Calculated properties

- dhcp Co(0001) surface, 4.0 Å film: DFT-LDA electronic DOS in a window of about ±0.2 eV centered on the Fermi energy 0.792 states/eV per atom, spin polarization around the Fermi energy -53.76 %, highest spin moment of any atom 1.680 μB
- monoclinic Ni-Sn-Bi compound Ni3Sn2Bi2(001) surface (C2/m), 5.2 Å film: GGA-PBEsol electronic DOS in a window of about ±0.2 eV centered on the Fermi energy 0.625 states/eV per atom
- MgGe5O6, 2D form: r²SCAN (remark: doubtful) CBM depth below vacuum 3.1 eV
- tetragonal GeSi5(100) surface (I-4m2), 3.9 Å film, hydrogen-capped: WC (remark: doubtful: it includes the strain energy of another functional's geometry) γ (relative to bulk and molecular H2) 0.185 J/m2
- tetragonal Ti-Ru-Ni-Al compound TiRuNiAl(110) surface (P4mm), 8.7 Å film: DFT-LDA electronic DOS in a window of about ±0.2 eV centered on the Fermi energy 0.496 states/eV per atom
- cubic Ca4Se3S (Pm-3m): DFT-LDA calculated band gap 1.9 eV
- Zr-Ni compound ZrNi, film, in (001) orientation,, about 8 Å thick, with Pt for the outermost Ni: GGA-PBE mean nearest-neighbor separation 2.673 angstrom, distance between the outermost atomic planes 6.234 angstrom, shortest interatomic distance between a substituted site and the remainder of the film 2.729 angstrom
- rhombohedral Cd2Zn2Te3Se (R3m): PW91 orientationally averaged effective hole mass (harmonic average) 0.161 m_0